Simulation summary

| compound | space group | method | average Hg Bader charge [e] | average Sn Bader charge [e] | average Br Bader charge [e] |
|---|---|---|---|---|---|
| HgSn2Br6 | C2/m | r²SCAN+rVV10 | 0.77 | 1.17 | -0.52 |